Compound & Space group & Case & Theory & Remark & Result & experimental value \\
\hline
ZrTa$_{2}$C$_{3}$ & C2/m, No. 12 & - & PBE & - & near-Fermi-level density of states (DOS, window half-width ≈ 0.4 eV) 0.285 states/eV per atom & - \\
NbW$_{3}$S$_{8}$ & Imm2, No. 44 & - & r²SCAN+D3(BJ) & - & near-Fermi-level density of states (DOS, window half-width ≈ 0.4 eV) 0.245 states/eV per atom & - \\
W$_{4}$S$_{3}$Te$_{5}$ & Pm, No. 6 & -1% [010] uniaxial strain & rev-vdW-DF2 & - & near-Fermi-level density of states (DOS, window half-width ≈ 0.4 eV) 0.298 states/eV per atom; ΔE vs. the undeformed cell 1.079 meV atom⁻¹; uniaxial normal stress (compression negative) -1.435 GPa & - \\
TaMo$_{3}$S$_{8}$ & P$\bar{6}$m2, No. 187 & (0001)-plane biaxial strain: -1% & GFN1-xTB (tight binding) & doubtful: it relaxed to a cell whose proportions differ from the given one's by over 8% & near-Fermi-level density of states (DOS, window half-width ≈ 0.4 eV) 0.211 states/eV per atom; ΔE vs. the undeformed cell 2.025 meV atom⁻¹; avg. in-plane stress (+ = tension) -1.964 GPa & - \\
CoNi3Si8 & Pmmm & +2.25% shear strain between [001] and [100] & LDA & doubtful & near-Fermi-level density of states (DOS, window half-width ≈ 0.4 eV) 0.191 states/eV per atom & - \\
Ru$_{6}$Ir & P$\bar{3}$m1, No. 164 & P = 3 GPa & LDA & - & near-Fermi-level density of states (DOS, window half-width ≈ 0.4 eV) 0.809 states/eV per atom & - \\
TiNb$_{2}$MoCo$_{8}$ & P$\bar{4}$m2, No. 115 & (100)-plane biaxial strain: +1% & r2SCAN & doubtful & near-Fermi-level density of states (DOS, window half-width ≈ 0.4 eV) 1.090 states/eV per atom; spin polarization around the Fermi energy -19.77 %; maximum spin magnetic moment on a single atom 1.798 μB & - \\
MnAu & Pm$\bar{3}$m, No. 221 & +1% [001] uniaxial strain, lateral dimensions fixed & LDA & - & near-Fermi-level density of states (DOS, window half-width ≈ 0.4 eV) 0.643 states/eV per atom; maximum spin magnetic moment on a single atom 3.502 μB; ΔE vs. the undeformed cell 0.680 meV atom⁻¹; uniaxial normal stress (compression negative) 1.565 GPa & unstrained MnAu (CsCl type, tetragonally distorted at room temperature, P4/mmm): ordered moment = 4.6 μB (for Mn, extrapolated to 0 K) \\